Simulation summary

compound  space group  case  functional  remark  separation between the vanadium atom and each of its 4 nearest arsenic atoms [Å]  radial force constant k_r between V and each of its 4 nearest As neighbours [eV/Å²]
zinc blende gallium(III) arsenide  #216  vanadium at the gallium position, charge state 0, 2 unpaired spins  GGA-PBEsol  from a small supercell, whose images affect the defect strongly  2.43  7.2